Computed values

rhombohedral indium aluminum gallium oxide In2AlGaO6 (R3) by HSE06 hybrid DFT (remark: doubtful: it includes the strain energy of another functional's geometry) -> E_mix (ref. InGaO3 and InAlO3, both R3c) 3.445 meV atom⁻¹